Calculated properties

Si: the Si(001) surface with 1 C, 2 Si and 2 H added, structure f97d5d / r2SCAN / total energy change from the initial state -0.80 eV